Calculated properties

[r2SCAN meta-GGA] F at the fcc Rh Σ5 (210)[001] symmetric tilt GB, one impurity atom per 0.81 nm² (remark: this method missed its lab check): minimum segregation energy over all sites, relative to a substitutional site in bulk Rh (negative if bound) = -1.38 eV